Calculated properties

crystal  symmetry  theory  minimum distance between any two atoms [Å]
BaPtAuBiSb  P21/m  r2SCAN  2.698